YxCa1−xB6 (x = 0.25) (Pm-3m, #221), disordered solid solution
functional: r2SCAN
mean Y–B NN distance: 3.02 Å
mean Ca–B NN distance: 3.03 Å

Cu2CdSi0.375Ge0.625S4 (Pmn21), random alloy
functional: r2SCAN
mean Si–S NN distance: 2.15 Å
mean Ge–S NN distance: 2.24 Å

ScxZr1−xAu3 (x = 0.75) (Pmmn, #59), disordered solid solution
functional: r2SCAN
mean Sc–Au NN distance: 2.94 Å
mean Zr–Au NN distance: 2.95 Å

NiMn0.5Cu0.5F6 (R-3), random alloy
functional: r2SCAN+U
mean Mn–F NN distance: 1.82 Å
mean Cu–F NN distance: 1.88 Å

Sr2V0.5Cr0.5O4 (I4/mmm, #139), disordered solid solution
functional: r2SCAN+U
mean V–O NN distance: 1.89 Å
mean Cr–O NN distance: 1.97 Å

Ca(CrxAl1−x)2O4 (x = 0.75) (Pnma, #62), disordered solid solution
functional: r2SCAN+U
mean Cr–O NN distance: 2.01 Å
mean Al–O NN distance: 1.95 Å

VxMn1−xO2 (x = 0.75) (Pmma, #51), disordered solid solution
functional: r2SCAN+U
mean V–O NN distance: 1.93 Å
mean Mn–O NN distance: 1.90 Å

LaCuPdSi2 (I4/mmm, #139), disordered solid solution
functional: r2SCAN
mean Cu–Si NN distance: 2.45 Å
mean Pd–Si NN distance: 2.48 Å